DFT results

When a P interstitial in 3C-SiC (defect charge +1, carrier-phonon scattering not included) is calculated with HSE06 (partly with r2SCAN force constants) + T-matrix and Boltzmann transport (remark: the same calculation in r2SCAN missed its lab check on dopants that give free carriers; the defect's scattering is probably a little low; may not be converged in the phonon mesh; from a small supercell, whose images affect the defect strongly), the lattice thermal conductivity (LTC) with 1 × 10^17 defects/cm^3 at T = 300 K is 538 W/m·K, the κph (T = 300 K, n_def = 1 × 10¹⁸ cm⁻³) is 511 W/m·K, the kL (300 K, defect conc. 1e19 cm⁻³) is 383 W/m·K and the kph (300 K, defect conc. 1e20 cm⁻³) is 192 W/m·K.